DFT results

| Crystal | Space group | Case | Method | Remark | Conduction-band effective mass [m0] | experiment |
|---|---|---|---|---|---|---|
| antimonselite (diantimony triselenide) | - | free-standing 2D crystal, 1L | PBEsol+D3 | - | 0.13 | - |
| alpha-germanium(II) sulfide | - | free-standing 2D crystal, 1L | LDA | - | 0.27 | - |
| Pb3SSeTe | P3m1 | - | r2SCAN | - | 0.15 | - |
| MgZnSnGeO₆ | R3, #146 | - | PBEsol | - | 0.25 | - |
| Mg₄SiGe₃N₈ | P1, #1 | - | PBEsol | - | 0.26 | - |
| InSe | R3m | sheet, 2 layers | optB88-vdW | - | 0.15 | - |
| Be10ZnCdO12 | P1 | - | PBE | - | 0.58 | - |
| B₄PN₃ | P-43m, #215 | - | PBE | - | 0.35 | - |
| Bi3SbSe3Te3 | Cm | sheet, 2 layers | r2SCAN+D3(BJ) | - | 0.12 | - |
| ordered GeTe₀.₅Se₀.₅ | Pmc2₁, #26 | free-standing 2D crystal, 4 ML | rev-vdW-DF2 | doubtful: the gap is so narrow that the bands may be inverted | 0.17 | - |
| SiGe₃C₂O₂S₂ | P1, #1 | - | LAK | - | 0.45 | - |
| cesium cadmium lead bromide Cs₄Cd₃PbBr₁₂ | Im-3m, #229 | - | PBEsol | - | 0.48 | - |
| Sn₅GeC₆ | P31m, #157 | - | PBEsol | - | 0.13 | - |
| ZnSnO₃ (zinc tin trioxide) | C2/m, #12 | - | PBE+D3 | - | 0.19 | - |
| TiSnSi₂O₈ | P3m1, #156 | - | optB88-vdW | - | 1.09 | - |
| B8P3N5 | Cm | - | GFN1-xTB (tight binding) | - | 0.97 | - |
| α-quartz SiO2 | P3221 | - | BLYP | - | 0.51 | SiO2 (amorphous): electron mass 0.5 m_e (film, tunnelling effective mass, thermally grown thin oxide, Fowler-Nordheim tunnelling) |
| InGaAlAs3 | P3m1 | - | LDA | doubtful: the gap is so narrow that the bands may be inverted | 0.03 | - |
| ZrTi₃S₄O₄ | Cm, #8 | - | PBEsol | - | 1.53 | - |
| LiSr₃AsO₆ | R-3c, #167 | - | r2SCAN | - | 0.48 | - |
| Hf₂Zr₄Ni₃Pt₃Ge₆ | P-4m2, #115 | - | PBEsol | - | 0.60 | - |
| t-hafnium(IV) oxide | - | - | r2SCAN | doubtful: the result may have an error that comes from the set-up or the analysis | 0.86 | - |
| NaBiSeTe | R3m, #160 | - | PW91 | - | 0.15 | - |
| calcium magnesium disilicate diopside | - | - | mBJ | - | 0.52 | - |